{"compound": "Sr(OH)Cl (strontium hydroxychloride)", "space_group": "P63mc, No. 186", "method": "r2SCAN", "rms displacement of Sr along c at 298 K [Å]": 0.132, "√⟨u_⊥c²⟩ of Sr at 298 K [Å]": 0.101, "rms displacement of O along c at 298 K [Å]": 0.120, "√⟨u_⊥c²⟩ of O at 298 K [Å]": 0.116, "rms displacement of H along c at 298 K [Å]": 0.135, "√⟨u_⊥c²⟩ of H at 298 K [Å]": 0.217}
{"compound": "Sr2SiO4 (strontium orthosilicate)", "space_group": "Fddd, No. 70", "method": "r2SCAN", "√⟨u_a²⟩ of Sr at 298 K [Å]": 0.095, "rms vibrational amplitude of Sr in the b direction at 298 K [Å]": 0.106, "rms displacement of Sr along c at 298 K [Å]": 0.083, "√⟨u_a²⟩ of Si at 298 K [Å]": 0.076, "rms vibrational amplitude of Si in the b direction at 298 K [Å]": 0.094, "rms displacement of Si along c at 298 K [Å]": 0.076}
{"compound": "Al4ZnAs4Se", "space_group": "R3m, No. 160", "method": "r2SCAN", "rms displacement of Zn along c at 298 K [Å]": 0.099, "√⟨u_⊥c²⟩ of Zn at 298 K [Å]": 0.116, "rms displacement of Al along c at 298 K [Å]": 0.092, "√⟨u_⊥c²⟩ of Al at 298 K [Å]": 0.090, "rms displacement of As along c at 298 K [Å]": 0.086, "√⟨u_⊥c²⟩ of As at 298 K [Å]": 0.084}
{"compound": "FeCoGe2O6", "space_group": "C2/c, No. 15", "method": "r²SCAN+U", "√⟨u_a²⟩ of Ge at 298 K [Å]": 0.065, "rms vibrational amplitude of Ge in the b direction at 298 K [Å]": 0.069, "rms displacement of Ge along c at 298 K [Å]": 0.064, "√⟨u_a²⟩ of O at 298 K [Å]": 0.083, "rms vibrational amplitude of O in the b direction at 298 K [Å]": 0.083, "rms displacement of O along c at 298 K [Å]": 0.079}
{"compound": "ZnCdMg30O32", "space_group": "P4/mmm, No. 123", "method": "r2SCAN", "rms displacement of Mg along c at 298 K [Å]": 0.064, "√⟨u_⊥c²⟩ of Mg at 298 K [Å]": 0.064, "rms displacement of Cd along c at 298 K [Å]": 0.058, "√⟨u_⊥c²⟩ of Cd at 298 K [Å]": 0.058, "rms displacement of Zn along c at 298 K [Å]": 0.056, "√⟨u_⊥c²⟩ of Zn at 298 K [Å]": 0.073}
{"compound": "SmZrF7", "space_group": "P21/c", "method": "r2SCAN", "√⟨u_a²⟩ of F at 298 K [Å]": 0.131, "rms vibrational amplitude of F in the b direction at 298 K [Å]": 0.137, "rms displacement of F along c at 298 K [Å]": 0.132}
{"compound": "CaTi2O4-type magnesium aluminate", "method": "r2SCAN", "√⟨u_a²⟩ of O at 298 K [Å]": 0.061, "rms vibrational amplitude of O in the b direction at 298 K [Å]": 0.059, "rms displacement of O along c at 298 K [Å]": 0.061}
{"compound": "CaNi3C4O12", "space_group": "R32, No. 155", "method": "r²SCAN+U", "rms displacement of O along c at 298 K [Å]": 0.123, "√⟨u_⊥c²⟩ of O at 298 K [Å]": 0.094}
{"compound": "BeCdTe2", "space_group": "Pmc21, No. 26", "method": "r²SCAN+rVV10", "√⟨u_a²⟩ of Te at 298 K [Å]": 0.111, "rms vibrational amplitude of Te in the b direction at 298 K [Å]": 0.108, "rms displacement of Te along c at 298 K [Å]": 0.102}
{"compound": "Zn2SrN2", "space_group": "P-3m1, No. 164", "method": "r2SCAN", "rms displacement of Sr along c at 298 K [Å]": 0.080, "√⟨u_⊥c²⟩ of Sr at 298 K [Å]": 0.070, "rms displacement of Zn along c at 298 K [Å]": 0.076, "√⟨u_⊥c²⟩ of Zn at 298 K [Å]": 0.081, "rms displacement of N along c at 298 K [Å]": 0.077, "√⟨u_⊥c²⟩ of N at 298 K [Å]": 0.071}
{"compound": "Gd2S3", "space_group": "Pnma", "method": "r2SCAN", "√⟨u_a²⟩ of Gd at 298 K [Å]": 0.087, "rms vibrational amplitude of Gd in the b direction at 298 K [Å]": 0.075, "rms displacement of Gd along c at 298 K [Å]": 0.086, "√⟨u_a²⟩ of S at 298 K [Å]": 0.087, "rms vibrational amplitude of S in the b direction at 298 K [Å]": 0.085, "rms displacement of S along c at 298 K [Å]": 0.086}
{"compound": "TaO2 (tantalum dioxide)", "space_group": "Pbca, No. 61", "method": "r2SCAN", "√⟨u_a²⟩ of Ta at 298 K [Å]": 0.054, "rms vibrational amplitude of Ta in the b direction at 298 K [Å]": 0.053, "rms displacement of Ta along c at 298 K [Å]": 0.053, "√⟨u_a²⟩ of O at 298 K [Å]": 0.069, "rms vibrational amplitude of O in the b direction at 298 K [Å]": 0.073, "rms displacement of O along c at 298 K [Å]": 0.073}
{"compound": "CoNb2O6 (cobalt niobate)", "space_group": "Pbcn, No. 60", "method": "r²SCAN+U", "√⟨u_a²⟩ of O at 298 K [Å]": 0.079, "rms vibrational amplitude of O in the b direction at 298 K [Å]": 0.079, "rms displacement of O along c at 298 K [Å]": 0.075}
{"compound": "SnFeCo2O6", "space_group": "R3, No. 146", "method": "r²SCAN+U", "rms displacement of O along c at 298 K [Å]": 0.072, "√⟨u_⊥c²⟩ of O at 298 K [Å]": 0.066}
{"compound": "NaSrBO3 (sodium strontium orthoborate)", "space_group": "P21/c, No. 14", "method": "r2SCAN", "√⟨u_a²⟩ of Na at 298 K [Å]": 0.096, "rms vibrational amplitude of Na in the b direction at 298 K [Å]": 0.097, "rms displacement of Na along c at 298 K [Å]": 0.100, "√⟨u_a²⟩ of Sr at 298 K [Å]": 0.083, "rms vibrational amplitude of Sr in the b direction at 298 K [Å]": 0.092, "rms displacement of Sr along c at 298 K [Å]": 0.086}
{"compound": "ScSe2", "space_group": "C2/m, No. 12", "method": "r2SCAN", "√⟨u_a²⟩ of Sc at 298 K [Å]": 0.094, "rms vibrational amplitude of Sc in the b direction at 298 K [Å]": 0.096, "rms displacement of Sc along c at 298 K [Å]": 0.090, "√⟨u_a²⟩ of Se at 298 K [Å]": 0.082, "rms vibrational amplitude of Se in the b direction at 298 K [Å]": 0.100, "rms displacement of Se along c at 298 K [Å]": 0.091}